Computed values

Crystal	System	Functional	Remark	Result
solution-phase equilibrium [Cu(NH₂OH)(H₂O)₅]²⁺ ⇌ [Cu(NH₂OH)(OH)(H₂O)₃]⁺ + H⁺ + H₂O (solvent: water)	ligand, in any protonation state: hydroxylamine	LC-ωPBE-D3(BJ)/SMD//B3LYP-D4 with no outer waters and a literature proton hydration energy	the same calculation in ωB97M-V/SMD missed its lab check; the method's mean absolute error on like measurements is 4.1 log units	acidity constant pK_a at 25 °C 3.6
dissociation of [MoO₂Cl₂(OH)(H₂O)]⁻ into [MoO₃Cl₂(H₂O)]²⁻ and H⁺ in water	-	DLPNO-CCSD(T)/CBS//B3LYP-D4 plus ωB97M-V/SMD solvation with no outer waters and a literature proton hydration energy	the same calculation in ωB97M-V/SMD missed its lab check; the method's mean absolute error on like measurements is 4.4 log units	acidity constant pK_a at 25 °C 7.7
the aqueous equilibrium [PO3(OH)]²⁻ ⇌ [PO4]³⁻ + H⁺	-	ωB97M-V/SMD//B3LYP-D4 with 12 explicit outer waters	this method missed its lab check; the method's mean absolute error on like measurements is 1.6 log units	acidity constant pK_a at 25 °C 10.7; ΔrG° at 25 °C 61.3 kJ/mol
dissociation of aqueous [NbO(OH)₃(H₂O)₂] into H⁺ and [NbO(OH)₄(H₂O)]⁻	-	ωB97M-V/SMD//B3LYP-D4 with 12 explicit outer waters plus a DLPNO-CCSD(T) correction found without them	the same calculation in ωB97M-V/SMD missed its lab check; the method's mean absolute error on like measurements is 1.9 log units	acidity constant pK_a at 25 °C 7.1
the aqueous equilibrium C6H20N4²⁺ ⇌ C6H19N4⁺ + H⁺	ligand, in any protonation state: triethylenetetramine	ωB97M-V/SMD//B3LYP-D4 with 12 explicit outer waters	the method's mean absolute error on like measurements is 1.1 log units	acidity constant pK_a at 25 °C 7.2; ΔrG° at 25 °C 41.2 kJ/mol
the aqueous equilibrium C3H5N2⁺ ⇌ C3H4N2 + H⁺	ligand, in any protonation state: imidazole	PBE0-D3(BJ)/SMD//B3LYP-D4 with no outer waters and a literature proton hydration energy	the same calculation in ωB97M-V/SMD missed its lab check; the method's mean absolute error on like measurements is 3.8 log units	acidity constant pK_a at 25 °C 6.9
dissociation of [CeF₂(H₂O)₆]⁺ into [CeF₂(OH)(H₂O)₂], 3 H₂O and H⁺ in aqueous solution	-	PBE0-D3(BJ)/SMD//B3LYP-D4 with no outer waters and a literature proton hydration energy	the same calculation in ωB97M-V/SMD missed its lab check; the method's mean absolute error on like measurements is 4.1 log units	acidity constant pK_a at 25 °C 10.4
dissociation of [Cu(HO₂)(H₂O)₄]⁺ into [Cu(HO₂)(OH)(H₂O)₃] and H⁺ in aqueous solution	ligand, in any protonation state: peroxide	r2SCAN-D4/SMD//B3LYP-D4 with no outer waters and a literature proton hydration energy	the same calculation in ωB97M-V/SMD missed its lab check; the method's mean absolute error on like measurements is 4.0 log units	acidity constant pK_a at 25 °C 8.5
acid dissociation [VO(OH)(H₂O)₄]⁺(aq) ⇌ [VO(OH)₂(H₂O)₂](aq) + H₂O + H⁺(aq)	-	r2SCAN-D4/SMD//B3LYP-D4 with no outer waters and a literature proton hydration energy	the same calculation in ωB97M-V/SMD missed its lab check; the method's mean absolute error on like measurements is 4.0 log units	acidity constant pK_a at 25 °C 1.6
dissociation of aqueous [Ir(OH)₃(H₂O)₃] into H⁺ and [Ir(OH)₄(H₂O)₂]⁻	-	ωB97M-V/C-PCM//B3LYP-D4 with no outer waters and a literature proton hydration energy	the same calculation in ωB97M-V/SMD missed its lab check	acidity constant pK_a at 25 °C 12.2
dissociation of [BiCl₂(H₂O)₆]⁺ into [BiCl₂(OH)(H₂O)₂], 3 H₂O and H⁺ in aqueous solution	-	r2SCAN-D4/SMD//B3LYP-D4 with 12 explicit outer waters	the same calculation in ωB97M-V/SMD missed its lab check; the method's mean absolute error on like measurements is 2.6 log units	acidity constant pK_a at 25 °C -1.8
dissociation of aqueous [RuO(OH)₄] into H⁺ and [RuO₃(OH)(H₂O)]⁻	-	PBE0-D3(BJ)/SMD//B3LYP-D4 with 12 explicit outer waters	the same calculation in ωB97M-V/SMD missed its lab check; the method's mean absolute error on like measurements is 2.2 log units; a structure keeps a stray imaginary mode	acidity constant pK_a at 25 °C 1.2
dissociation of [MoO₃(H₃SiO₄)]⁻ into [MoO₃(H₂SiO₄)]²⁻ and H⁺ in water	ligand, in any protonation state: silicate	DLPNO-CCSD(T)/CBS//B3LYP-D4 plus ωB97M-V/SMD solvation with no outer waters and a literature proton hydration energy	the same calculation in ωB97M-V/SMD missed its lab check; the method's mean absolute error on like measurements is 4.4 log units	acidity constant pK_a at 25 °C 16.5
the aqueous equilibrium [YF2(H2O)6]⁺ ⇌ [YF2(OH)(H2O)4] + H2O + H⁺	-	PBE0-D3(BJ)/SMD//B3LYP-D4 with no outer waters and a literature proton hydration energy	the same calculation in ωB97M-V/SMD missed its lab check; the method's mean absolute error on like measurements is 4.1 log units	acidity constant pK_a at 25 °C 11.6
the aqueous equilibrium [Cr(C3H4N2)(H2O)5]³⁺ ⇌ [Cr(C3H4N2)(OH)(H2O)4]²⁺ + H⁺	ligand, in any protonation state: imidazole	ωB97M-V/C-PCM//B3LYP-D4 with no outer waters and a literature proton hydration energy	the same calculation in ωB97M-V/SMD missed its lab check	acidity constant pK_a at 25 °C -9.7
the aqueous equilibrium [Cr(NH3)2(H2O)4]³⁺ ⇌ [Cr(NH3)2(OH)(H2O)3]²⁺ + H⁺	-	PBE0-D3(BJ)/SMD//B3LYP-D4 with no outer waters and a literature proton hydration energy	the same calculation in ωB97M-V/SMD missed its lab check; the method's mean absolute error on like measurements is 4.1 log units	acidity constant pK_a at 25 °C -1.5
[La(H₂PO₄)(H₂O)₈]²⁺(aq) ⇌ [La(HPO₄)(H₂O)₈]⁺(aq) + H⁺(aq)	ligand, in any protonation state: phosphate	PBE0-D3(BJ)/SMD//B3LYP-D4 with no outer waters and a literature proton hydration energy	the same calculation in ωB97M-V/SMD missed its lab check; the method's mean absolute error on like measurements is 4.1 log units	acidity constant pK_a at 25 °C 6.2
reaction [Au(NH₃)₂(H₂O)₂]³⁺ ⇌ [Au(NH₃)₂(OH)(H₂O)]²⁺ + H⁺ in aqueous solution	-	LC-ωPBE-D3(BJ)/SMD//B3LYP-D4 with no outer waters and a literature proton hydration energy	the same calculation in ωB97M-V/SMD missed its lab check; the method's mean absolute error on like measurements is 4.1 log units	acidity constant pK_a at 25 °C -9.8
the aqueous equilibrium [Al(SO4)(H2O)5]⁺ ⇌ [Al(SO4)(OH)(H2O)4] + H⁺	ligand, in any protonation state: sulfate	ωB97M-V/C-PCM//B3LYP-D4 with no outer waters and a literature proton hydration energy	the same calculation in ωB97M-V/SMD missed its lab check	acidity constant pK_a at 25 °C -4.1
aqueous equilibrium C6H7NO6²⁻ ⇌ C6H6NO6³⁻ + H⁺	ligand, in any protonation state: nitrilotriacetate	ωB97M-V/SMD//B3LYP-D4 with 12 explicit outer waters	the method's mean absolute error on like measurements is 1.1 log units	acidity constant pK_a at 25 °C 12.4; ΔrG° at 25 °C 70.8 kJ/mol
the aqueous equilibrium HBr ⇌ Br⁻ + H⁺	-	ωB97M-V/C-PCM//B3LYP-D4 with no outer waters and a literature proton hydration energy	the same calculation in ωB97M-V/SMD missed its lab check	acidity constant pK_a at 25 °C -9.6
dissociation of [Ca(HO₂)(H₂O)₆]⁺ into [Ca(HO₂)(OH)(H₂O)₅] and H⁺ in aqueous solution	ligand, in any protonation state: peroxide	r2SCAN-D4/SMD//B3LYP-D4 with 12 explicit outer waters	the same calculation in ωB97M-V/SMD missed its lab check; the method's mean absolute error on like measurements is 2.6 log units	acidity constant pK_a at 25 °C 10.2
the aqueous equilibrium [Au(OH)2(H2O)2]⁺ ⇌ [Au(OH)3(H2O)] + H⁺	-	ωB97M-V/SMD//B3LYP-D4 with 12 explicit outer waters plus a DLPNO-CCSD(T) correction found without them	the same calculation in ωB97M-V/SMD missed its lab check; the method's mean absolute error on like measurements is 1.9 log units	acidity constant pK_a at 25 °C 2.5
dissociation of aqueous [MnO₂(OH)₂] into H⁺ and [MnO₃(OH)]⁻	-	PBE0-D3(BJ)/SMD//B3LYP-D4 with 12 explicit outer waters	the same calculation in ωB97M-V/SMD missed its lab check; the method's mean absolute error on like measurements is 2.2 log units; a relaxation didn't converge	acidity constant pK_a at 25 °C 0.9
the aqueous equilibrium [Co(NO3)(H2O)5]⁺ ⇌ [Co(NO3)(OH)(H2O)4] + H⁺	ligand, in any protonation state: nitrate	PBE0-D3(BJ)/SMD//B3LYP-D4 with 12 explicit outer waters	the same calculation in ωB97M-V/SMD missed its lab check; the method's mean absolute error on like measurements is 2.2 log units	acidity constant pK_a at 25 °C 6.3
the aqueous equilibrium [Si(C4H4O6)(OH)3]⁻ ⇌ [Si(C4H3O6)(OH)3]²⁻ + H⁺	ligand, in any protonation state: L-tartrate	LC-ωPBE-D3(BJ)/SMD//B3LYP-D4 with no outer waters and a literature proton hydration energy	the same calculation in ωB97M-V/SMD missed its lab check; the method's mean absolute error on like measurements is 4.1 log units	acidity constant pK_a at 25 °C 5.4
deprotonation of aqueous HSO₃⁻ to give SO₃²⁻ and H⁺	ligand, in any protonation state: sulfite	PBE0-D3(BJ)/SMD//B3LYP-D4 with no outer waters and a literature proton hydration energy	the same calculation in ωB97M-V/SMD missed its lab check; the method's mean absolute error on like measurements is 3.8 log units	acidity constant pK_a at 25 °C 17.2
dissociation of [WO₂(C₃H₂O₄)(OH)(H₂O)]⁻ into [WO₂(C₃H₂O₄)(OH)₂]²⁻ and H⁺ in water	ligand, in any protonation state: malonate	ωB97M-V/SMD//B3LYP-D4 with no outer waters and a literature proton hydration energy	this method missed its lab check; the method's mean absolute error on like measurements is 4.1 log units	acidity constant pK_a at 25 °C 4.1; ΔrG° at 25 °C 23.4 kJ/mol
dissociation of [Sn(OH)₅(H₂O)]⁻ into [Sn(OH)₆]²⁻ and H⁺ in water	-	ωB97M-V/SMD//B3LYP-D4 with 12 explicit outer waters	this method missed its lab check; the method's mean absolute error on like measurements is 1.6 log units	acidity constant pK_a at 25 °C 8.8; ΔrG° at 25 °C 50.4 kJ/mol
H⁺ release from C₄H₇NO₄ forming C₄H₆NO₄⁻ in aqueous medium	ligand, in any protonation state: L-aspartate	DLPNO-CCSD(T)/CBS//B3LYP-D4 plus ωB97M-V/SMD solvation with no outer waters and a literature proton hydration energy	the same calculation in ωB97M-V/SMD missed its lab check; the method's mean absolute error on like measurements is 3.2 log units	acidity constant pK_a at 25 °C 6.9
solution-phase equilibrium [Ce(NO₃)(H₂O)₈]²⁺ ⇌ [Ce(NO₃)(OH)(H₂O)₆]⁺ + H⁺ + H₂O (solvent: water)	ligand, in any protonation state: nitrate	LC-ωPBE-D3(BJ)/SMD//B3LYP-D4 with no outer waters and a literature proton hydration energy	the same calculation in ωB97M-V/SMD missed its lab check; the method's mean absolute error on like measurements is 4.1 log units	acidity constant pK_a at 25 °C 5.9
dissociation of [NbO(O₂)(OH)₂(H₂O)₂]⁻ into [NbO(O₂)(OH)₃(H₂O)]²⁻ and H⁺ in water	ligand, in any protonation state: peroxide	PBE0-D3(BJ)/SMD//B3LYP-D4 with no outer waters and a literature proton hydration energy	the same calculation in ωB97M-V/SMD missed its lab check; the method's mean absolute error on like measurements is 4.1 log units	acidity constant pK_a at 25 °C 13.7